Simulation summary

Within DFT (r2SCAN), Y substituting for Sc in ScRhGe (space group Pnma) (1 in 8) is found to have an average DOS within approximately ±0.4 eV of the Fermi level of 0.431 states/eV per atom. Within DFT (PBEsol), tetragonal BaScAu (space group P4/nmm) is found to have an average DOS within approximately ±0.4 eV of the Fermi level of 1.250 states/eV per atom. Al-site Ge in rhombohedral Hf2RhAl3 (space group R-3m) (8.33% Ge) was studied in HSE03, where its average DOS within approximately ±0.4 eV of the Fermi level equals 0.569 states/eV per atom. Within DFT (r2SCAN), neutral Sc on the La site in tetragonal LaScPd6 (space group P4/mmm) (32-atom cell) is found to have an average DOS within approximately ±0.4 eV of the Fermi level of 0.458 states/eV per atom. Ir3Te8 (space group R-3) was studied in r2SCAN+SOC, where its average DOS within approximately ±0.4 eV of the Fermi level equals 0.330 states/eV per atom. Si-site In (next to 9 Si, 4 Ti and 1 W) in orthorhombic Ti3WSi8 (space group C222) (1 in 16) was studied in HSE03+SOC, where its average DOS within approximately ±0.4 eV of the Fermi level equals 0.267 states/eV per atom. Within hybrid DFT (HSE06), neutral interstitial Sn in tetragonal Sr2Pt4Ga3Sn (space group P-4m2) (30-atom cell) (remark: doubtful: a label or description may not fit the structure that was computed) is found to have an average DOS within approximately ±0.4 eV of the Fermi level of 0.352 states/eV per atom. Within SOGGA, a neutral Zr vacancy in ZrNi2Cu (space group I4/mmm) (32-atom cell) is found to have an average DOS within approximately ±0.4 eV of the Fermi level of 0.522 states/eV per atom. Neutral vanadium on the Ta site in tetragonal Ta2VW3 (space group P4/mmm) (24-atom cell) was studied in MS-B86bl, where its average DOS within approximately ±0.4 eV of the Fermi level equals 0.810 states/eV per atom. Neutral Se on the vanadium site in orthorhombic MoVSe4 (space group Pmma) (24-atom cell) was studied in DFT-LDA, where its average DOS within approximately ±0.4 eV of the Fermi level equals 0.553 states/eV per atom and its maximum local spin moment equals 0.002 Bohr magnetons. Within HSE12s, tetragonal Ag3BiSe4 (space group I-42m) is found to have an average DOS within approximately ±0.4 eV of the Fermi level of 0.155 states/eV per atom. Si-site Cd in CaF2-type NiSi2 (1 in 32) was studied in DFT (r2SCAN) (remark: doubtful), where its average DOS within approximately ±0.4 eV of the Fermi level equals 0.271 states/eV per atom. Within hybrid DFT (HSE06), a neutral B interstitial in cubic CaYIr4 (space group F-43m) (24-atom cell) is found to have an average DOS within approximately ±0.4 eV of the Fermi level of 0.500 states/eV per atom. Within DFT (r2SCAN), Co substituting for Ni in MgLaNi2Si2 (space group C2/m) (1 in 8) is found to have an average DOS within approximately ±0.4 eV of the Fermi level of 0.577 states/eV per atom. tetragonal LaCu4P3 (space group P4/mmm) was studied in r2SCAN+D4, where its average DOS within approximately ±0.4 eV of the Fermi level equals 0.340 states/eV per atom. Within SCAN+rVV10, Sb substituting for Se (site 2 of 6) in HfZr3Se6Te2 (space group P3m1) (1 in 24) is found to have an average DOS within approximately ±0.4 eV of the Fermi level of 0.193 states/eV per atom.